crystal & system & theory & remark & result \\
\hline
amorphous In-Ga-Zn oxide (In:Ga:Zn = 2:3:1) & O atom (neighbours Ga at 1.83 Å (which has 4 O), Ga at 1.85 Å (4 O), In at 2.19 Å (6 O)), defect-free, quenched sample 1, 1 eV broadening, energy scale calibrated to ZnO's measured peak & r2SCAN with half a core hole & not checked against measurements; a learned potential made the glass & oxygen K-shell absorption cross-section σ at the spectrum's only peak 1.26 Mb \\
monoclinic hafnium(IV) oxide & Ir replacing Hf, charge 0, spin 1/2, about C1 symmetry, nucleus: Hf with 7 O at 2.04 to 2.22 Å, 3.18 Å from the atom with the most spin & DD-PBE0 on HSE06 geometries & - & net unpaired spin inside the atomic Voronoi polyhedron 0.002 electrons \\